First-principles data

low-density non-crystalline InGaZnO4 (mass density 4.75 g/cm³), O atom (bonded to 1 In and 2 Zn; 3.92 Å from the defect) at interstitial H (charge -1; as a hydroxyl; nearest metals Zn at 2.3 Å, In at 2.6 Å, In at 2.7 Å, In at 2.8 Å and Ga at 2.9 Å) / LAK on r2SCAN geometries (remark: such values missed their lab check; a learned potential made the glass; metals trap two of the electrons, and in HSE06 such forms are almost never as stable as charge +1; includes a lasting rearrangement of the glass) / C_Q (e²qQ/h) of ¹⁷O: 5.26 MHz